Within HSE06, La on the Y site ($\mathrm{La_{Y}}$) in Al$_{3}$IrY$_{2}$ [P6$_{3}$/mmc] (1/12 substitution) is found to have a density of electronic states g(E) within roughly 0.4 eV on either side of the Fermi level of 0.299 states/eV per atom.

Al$_{3}$Cu$_{2}$Ba [Cmcm] was studied in MS-PBEl, where its density of electronic states g(E) within roughly 0.4 eV on either side of the Fermi level equals 0.273 states/eV per atom.